Calculated properties

HSE06 hybrid DFT gives Cl on O's site in MgO in Fm-3m (with the pure elements as reservoirs) (remark: not checked against measurements) a formation energy with the Fermi level at midgap of 4.50 eV, an equilibrium charge state for a mid-gap Fermi level of 1 e and a charge-state +1 formation energy (E_F at the VB maximum) of 1.23 eV.

HSE06 hybrid DFT predicts that the Si interstitial (Si(i)) in c-BN (each chemical potential set to the energy per atom of the pure element) (remark: a lower state may be missing; the guest may have taken a host atom's site; not checked against measurements) has a formation energy with the Fermi level at midgap of 13.19 eV, an equilibrium charge state for a mid-gap Fermi level of 0.00 e, a charge-state +2 formation energy (E_F at the VB maximum) of 7.53 eV and a charge-state 0 formation energy (E_F at the VB maximum) of 13.19 eV.

rev-vdW-DF2 with HSE06 band edges predicts that Ag on Si's site in Si2ON2 in Cmc21 (with the pure elements as reservoirs) (remark: not converged with the cell's size; not checked against measurements) has a formation energy with the Fermi level at midgap of 8.44 eV and an equilibrium charge state for a mid-gap Fermi level of -2 e.

r2SCAN with HSE06 band edges predicts that a P dopant on a Zr site (P(Zr)) in zircon-type ZrSiO4 (each chemical potential set to the energy per atom of the pure element) (remark: not checked against measurements) has a formation energy with the Fermi level at midgap of 10.24 eV and an equilibrium charge state for a mid-gap Fermi level of -1 e.

HSE06 hybrid DFT predicts that a Zn dopant on a Ti site (Zn(Ti)) in tausonite (SrTiO3) (each chemical potential set to the energy per atom of the pure element) (remark: a hybrid suits this metal reservoir poorly; not checked against measurements) has a formation energy with the Fermi level at midgap of 7.09 eV, an equilibrium charge state for a mid-gap Fermi level of -2 e, a charge-state +2 formation energy (E_F at the VB maximum) of 8.56 eV, a charge-state +1 formation energy (E_F at the VB maximum) of 8.80 eV and a charge-state -2 formation energy (E_F at the VB maximum) of 10.42 eV.

HSE06 hybrid DFT gives a P dopant on an O site (P(O)) in tetragonal Hf1 O4 Si1 in #141 (each chemical potential set to the energy per atom of the pure element) (remark: not checked against measurements) a formation energy with the Fermi level at midgap of 8.93 eV, an equilibrium charge state for a mid-gap Fermi level of 0.00 e, a charge-state +3 formation energy (E_F at the VB maximum) of -0.30 eV, a charge-state +1 formation energy (E_F at the VB maximum) of 5.44 eV, a charge-state 0 formation energy (E_F at the VB maximum) of 8.93 eV and a charge-state -1 formation energy (E_F at the VB maximum) of 12.99 eV.

r2SCAN with HSE06 band edges predicts that the Na interstitial (Na(i)) in ceria (CeO2) (each chemical potential set to the energy per atom of the pure element) (remark: a lower state may be missing; not checked against measurements) has a formation energy with the Fermi level at midgap of -0.40 eV and an equilibrium charge state for a mid-gap Fermi level of 1 e.

HSE06 hybrid DFT gives interstitial Mn in alpha-GeTe in R3m (with the pure elements as reservoirs) (remark: a lower state may be missing; a hybrid suits this metal reservoir poorly; not checked against measurements) a formation energy with the Fermi level at midgap of 0.36 eV, an equilibrium charge state for a mid-gap Fermi level of 2 e, a charge-state +2 formation energy (E_F at the VB maximum) of -0.37 eV and a charge-state +1 formation energy (E_F at the VB maximum) of 0.11 eV.

r2SCAN with HSE06 band edges predicts that a Sc dopant on a Ca site (Sc(Ca)) in cubic CaF2 (each chemical potential set to the energy per atom of the pure element) (remark: not checked against measurements) has a formation energy with the Fermi level at midgap of -0.74 eV and an equilibrium charge state for a mid-gap Fermi level of 1 e.

HSE06 hybrid DFT gives a Mo dopant on an Al site (Mo(Al)) in MgAl2O4 spinel in #227 (each chemical potential set to the energy per atom of the pure element) (remark: a hybrid suits this metal reservoir poorly; not checked against measurements) a formation energy with the Fermi level at midgap of 4.47 eV, an equilibrium charge state for a mid-gap Fermi level of 0.00 e, a charge-state +3 formation energy (E_F at the VB maximum) of -1.80 eV, a charge-state +2 formation energy (E_F at the VB maximum) of -0.82 eV, a charge-state +1 formation energy (E_F at the VB maximum) of 1.22 eV and a charge-state 0 formation energy (E_F at the VB maximum) of 4.47 eV.

r2SCAN with HSE06 band edges gives a Na dopant on a Ge site (Na(Ge)) in zinc-blende Ge0.5Si0.5 (each chemical potential set to the energy per atom of the pure element) (remark: not converged with the cell's size; not checked against measurements) a formation energy with the Fermi level at midgap of 4.04 eV and an equilibrium charge state for a mid-gap Fermi level of -1 e.

r2SCAN with HSE06 band edges gives a Te dopant on a Ge site (Te(Ge)) in tetragonal ordered Ge0.25Si0.75 in #115 (ordered structure, atoms exchanged with the bulk elements) (remark: not checked against measurements) a formation energy with the Fermi level at midgap of 1.79 eV and an equilibrium charge state for a mid-gap Fermi level of 2 e.

rev-vdW-DF2 with HSE06 band edges gives a Cr dopant on an In site (Cr(In)) in InSb-I (each chemical potential set to the energy per atom of the pure element) (remark: an unsure finite-size correction; not checked against measurements) a formation energy with the Fermi level at midgap of 1.59 eV and an equilibrium charge state for a mid-gap Fermi level of 0.00 e.

r2SCAN with HSE06 band edges gives F on N's site in Ta3N5 in Cmcm (on the 8f site with 3 Ta neighbours at a mean 2.01 Å, with the pure elements as reservoirs) (remark: not checked against measurements) a formation energy with the Fermi level at midgap of -3.99 eV and an equilibrium charge state for a mid-gap Fermi level of 2 e.

HSE06 hybrid DFT gives a Bi dopant on a C site (Bi(C)) in 4H-SiC (Wyckoff site 2b, CN = 4 (Si), d_avg = 1.88 Å, elemental reservoirs) (remark: not checked against measurements) a formation energy with the Fermi level at midgap of 8.57 eV, an equilibrium charge state for a mid-gap Fermi level of 1 e, a charge-state +2 formation energy (E_F at the VB maximum) of 6.95 eV, a charge-state +1 formation energy (E_F at the VB maximum) of 7.00 eV and a charge-state 0 formation energy (E_F at the VB maximum) of 9.89 eV.

r2SCAN+rVV10 with HSE06 band edges gives the Fe interstitial (Fe(i)) in α-SnO in #129 (each chemical potential set to the energy per atom of the pure element) (remark: an unsure finite-size correction; a lower state may be missing; not checked against measurements) a formation energy with the Fermi level at midgap of 2.79 eV and an equilibrium charge state for a mid-gap Fermi level of 1 e.

r2SCAN with HSE06 band edges predicts that a Ca dopant on a Zn site (Ca(Zn)) in inverse spinel Zn2SnO4 in #91 (at the 4c position, 4 × O at ⟨d⟩ = 1.99 Å, Δμ = 0 for every species exchanged, relative to its elemental phase) (remark: not checked against measurements) has a formation energy with the Fermi level at midgap of -3.01 eV and an equilibrium charge state for a mid-gap Fermi level of 0.00 e.

r2SCAN with HSE06 band edges gives the Cu interstitial (Cu(i)) in anatase TiO2 in #141 (each chemical potential set to the energy per atom of the pure element) (remark: a lower state may be missing; not checked against measurements) a formation energy with the Fermi level at midgap of -0.75 eV and an equilibrium charge state for a mid-gap Fermi level of 2 e.

r2SCAN with HSE06 band edges gives Mg on Ga's site in alpha-Ga2O3 in R-3c (with the pure elements as reservoirs) (remark: not checked against measurements) a formation energy with the Fermi level at midgap of -0.76 eV and an equilibrium charge state for a mid-gap Fermi level of -1 e.

HSE06 hybrid DFT predicts that the Cr interstitial (Cr(i)) in alpha-quartz SiO2 (each chemical potential set to the energy per atom of the pure element) (remark: a lower state may be missing; a hybrid suits this metal reservoir poorly; not checked against measurements) has a formation energy with the Fermi level at midgap of 2.04 eV, an equilibrium charge state for a mid-gap Fermi level of 1 e, a charge-state +3 formation energy (E_F at the VB maximum) of -6.06 eV, a charge-state +2 formation energy (E_F at the VB maximum) of -5.76 eV, a charge-state +1 formation energy (E_F at the VB maximum) of -1.87 eV and a charge-state 0 formation energy (E_F at the VB maximum) of 4.17 eV.

rev-vdW-DF2 with HSE06 band edges predicts that the Na interstitial (Na(i)) in 2H-MoSe2 (each chemical potential set to the energy per atom of the pure element) (remark: a lower state may be missing; not checked against measurements) has a formation energy with the Fermi level at midgap of 0.01 eV and an equilibrium charge state for a mid-gap Fermi level of 1 e.

r2SCAN with HSE06 band edges gives an As dopant on an Al site (As(Al)) in monoclinic Al3 N4 Y1 in #8 (ordered alloy, Wyckoff position 2a, neighbors: 4 N, mean distance 1.96 Å, optimal growth conditions for incorporation on this site, element-referenced chemical potentials As: -0.75 eV, Al: -2.23 eV) (remark: the host itself is unstable; the chemical potentials are unsure; not checked against measurements) a formation energy with the Fermi level at midgap of 2.70 eV.

rev-vdW-DF2 with HSE06 band edges gives the Cr interstitial (Cr(i)) in diamond-cubic Ge in #227 (each chemical potential set to the energy per atom of the pure element) (remark: an unsure finite-size correction; a lower state may be missing; not checked against measurements) a formation energy with the Fermi level at midgap of 2.54 eV and an equilibrium charge state for a mid-gap Fermi level of 1 e.

HSE06 hybrid DFT predicts that a Ce dopant on a Ta site (Ce(Ta)) in B-Ta2O5 in #15 (each chemical potential set to the energy per atom of the pure element) (remark: a hybrid suits this metal reservoir poorly; not checked against measurements) has a formation energy with the Fermi level at midgap of 0.17 eV, an equilibrium charge state for a mid-gap Fermi level of -1 e, a charge-state +1 formation energy (E_F at the VB maximum) of 0.49 eV, a charge-state -1 formation energy (E_F at the VB maximum) of 2.56 eV and a charge-state -2 formation energy (E_F at the VB maximum) of 6.26 eV.